Calculated properties

* F/AlN(0001) at θ = 0.75 F per surface Al, surface Al atom (bonded to 3 N and F; 1.8 Å below the adsorbate-free surface's top heavy atom) beside intact adsorbed HNMe2, adsorbate coverage of 1.00 per nm²: r2SCAN ΔSCF on r2SCAN+rVV10 geometries (remark: its lab check passed, but had no case like this; the slab has an unscreened polarization field; the slab's own field lowers the top's lines by roughly 0.55 eV against the substrate's; a bond of the surface opens) Al 2p3/2 chemical shift referenced to the substrate's own Al 2p3/2 line 0.82 eV, initial-state component of the Al 2p3/2 binding energy shift with respect to the substrate line 0.52 eV
* (1-102) face of alpha-phase Al2O3, hydroxylated to 4.1 terminally bound and 4.1 bridge-bonded OH per nm², surface Al atom (bonded to 5 O, and to Cl of the adsorbate; 1.6 Å below the adsorbate-free surface's top heavy atom) beside reacted SiH2Cl2 (split into ClH2Si (on O) and Cl (on Al)), adsorbate coverage of 0.82 per nm²: PBEsol ΔSCF on r2SCAN+rVV10 geometries (remark: its lab check passed, but had no case like this; other products may be lower) Al 2p3/2 chemical shift referenced to the substrate's own Al 2p3/2 line 0.31 eV